DFT results

formula & case & method & remark & net spin on the atom (in its Voronoi cell) [electrons] \\
\hline
Si & Pt in an interstitial position, charge +1, spin 1/2, about C2h symmetry, nucleus: Si with 4 Si at 2.32 to 2.58 Å and 1 Pt at 2.39 Å, with the most spin, mean of 2 alike & PBEsol on HSE06 geometries & probably depends on the cell's size & 0.062 \\